At the r²SCAN+rVV10 level, SiMe2Cl2 adsorbed on bare RuAl(110) (molecular adsorption, coverage 1.00 nm⁻²) (remark: at best metastable, as a reacted form is lower in r2SCAN+rVV10) shows an adsorption-induced deformation energy of the surface of 0.07 eV, an adsorbate contribution to the deformation energy of 0.02 eV, an adsorbate-surface interaction energy relative to the deformed fragments of -1.07 eV and an E_ads,nl (nonlocal dispersion part of the adsorption energy) of -0.45 eV.
According to r²SCAN on HSE06 geometries, a Ge-site vacancy paired with a Si-site vacancy in zinc-blende SiGe (an ordered alloy, charge -3, spin 1/2, about C1 symmetry, nucleus: Ge with 3 Si at 2.42 to 2.44 Å, with the most spin) (remark: sensitive to the k-mesh; the isotropic part lacks core polarization) has an isotropic hyperfine coupling A_iso of the ⁷³Ge nucleus of -176 MHz and a ⁷³Ge anisotropic hf coupling A_aniso (A∥ = A_iso + 2A_aniso) of -10.8 MHz.
According to r²SCAN+rVV10, a 3-atom Bi cluster on bare monoclinic HfO2(-111) (lowest form found, unreacted with the surface) (remark: this method missed its lab check) has an energy per atom to break the cluster up completely into isolated adatoms on the surface of 1.14 eV, a dissociation energy for loss of one atom as an isolated adatom of 1.72 eV and a binding energy per atom relative to free atoms (positive = bound) of 2.10 eV.
According to r²SCAN+rVV10, a Si dangling bond (backed by three O) near the interface of SiO2 on the polar faces of 4H-SiC (4.6 Å into the amorphous SiO2 from interface 1, the Si face, (0001), of 4H-SiC against SiO2, total charge 0, reaction: Si• + HF → Si-F + H) (remark: one path at one site in one model; the released atom ends up bonded, not free; an end point may not be fully relaxed; the reactants have a lower arrangement; not checked against measurements) has an energy of the initial state with respect to the neutral dangling bond plus free HF of -0.36 eV.
At the transition-state theory with Eckart tunneling on r²SCAN-D4//ωB97X-D3(BJ) level, the gas-phase reaction between MoOCl3 and H2 yielding the addition product MoH(OH)Cl3 (remark: not checked against measurements; may be far slower at low pressure) shows a log10 rate constant (cm3 molecule-1 s-1, 100 °C, high-P limit) of -33.6, a log10 rate constant (cm3 molecule-1 s-1, 200 °C, high-P limit) of -29.3, a log10 rate constant (cm3 molecule-1 s-1, 300 °C, high-P limit) of -26.4 and a log10 rate constant (cm3 molecule-1 s-1, 400 °C, high-P limit) of -24.3.
According to r²SCAN on r²SCAN+rVV10 geometries, a surface Zr atom (bonded to 7 O, and to O of the adsorbate; 1.2 Å below the adsorbate-free surface's top heavy atom) beside the adsorbed product of the step OH* + MeSO3H → O3SMe* + H2O on hydroxylated m-ZrO2(-111) at a bridging OH coverage of 4.5 nm⁻² (surface concentration Γ = 0.75 nm⁻²) (remark: the product may have lower forms) has a Bader charge on Zr in the ground state of 2.71 e and an atoms-in-molecules (AIM) charge on Zr with the core vacancy present and its charge counted of 2.75 e.
At the r²SCAN-D4//ωB97X-D3(BJ) level, the gas-phase ion-pair formation e⁻ + MgH(tBu) → Mg(tBu)⁺ + H⁻ + e⁻ (remark: not checked against measurements) shows a 0 K thermochemical threshold energy of 8.32 eV.
According to r²SCAN+rVV10, In-substituted h-BN monolayer with an adjacent V_N, In on the B sublattice, free-standing (remark: such values missed their lab check) has a (+/0) CTL above the VBM of 1.04 eV, a (+1/0) charge transition level relative to the vacuum level of -5.00 eV, a (0/−) CTL above the VBM of 2.95 eV and a (0/-1) charge transition level relative to the vacuum level of -3.10 eV.
At the HSE06 level, Y replacing Zn in ZnTe (zinc telluride) (F-43m, no. 216) (remark: the carriers may be the host's own; this method missed its lab check) shows a maximum stable charge state, q_max of 1 e.
According to transition-state theory on optB88-vdW//r²SCAN+rVV10, bis(cyclopentadienyl)ruthenium adsorbed on a full inhibitor layer of butylphosphonic acid (bound by BuPO3H2 → PC4H10O3* + ½ H2; 5.4 per nm²), less one molecule per cell, on clean (111) surface of copper (cell footprint 1.48 nm², gas pressure set to 10 Pa) (remark: not checked against measurements; the reference layer relaxed to a lower form; with estimated vibrations) has a log10 of the equilibrium fractional coverage of the molecular (non-dissociated) precursor state at 250 °C, ignoring its reactions of -7.2.
At the LDA level, Sc-doped wurtzite AlN with Sc on 16.7% of cation sites, confined to alternate (0001) planes (unstressed, Al40Sc8N48 simulation cell, collective (uniform) polarization switching through a layered hexagonal intermediate structure) (remark: not checked against measurements) shows a polarization switching barrier of 120.1 meV per formula unit and an E_reversed − E_initial (dopants fixed in place) of -0.1 meV per formula unit.
At the harmonic transition-state theory on RPBE//rev-vdW-DF2 level, BF* → B* + F* on Ru(0001) shows a log10 of the forward rate constant in s⁻¹ at 200 °C of -9.5, a log10 of the forward rate constant in s⁻¹ at 300 °C of -5.6, a log10 of the forward rate constant in s⁻¹ at 400 °C of -2.9 and a common logarithm of the rate constant of the back reaction in s⁻¹ per site, at 300 °C and unit coverages of 7.6.